First-principles data

compound; system; functional; remark; result
O vacancy decorated with NH near the interface of amorphous La2O3 on amorphous SiO2; 0.5 Å into the a-La2O3 from interface 1; TASK; "one site in one model; a metastable level in HSE06; the glass itself may hold the carrier; the passivant doesn't stay bonded at the defect; its depth differs with its charge; the same calculation in HSE06 missed its lab check"; (+2/+1) charge transition level above the a-La2O3 VBM 0.89 eV
an O vacancy with added N near the interface of amorphous La2O3 on amorphous HfO2; 0.5 Å into the amorphous HfO2 from interface 1; HSE06; "one site in one model; a metastable level; includes a wider rearrangement of the stack; this method missed its lab check"; "(+3/+2) charge transition level above the a-La2O3 VBM 2.39 eV; (+2/+1) charge transition level above the a-La2O3 VBM 1.19 eV; (+1/0) charge transition level above the a-La2O3 VBM 2.18 eV"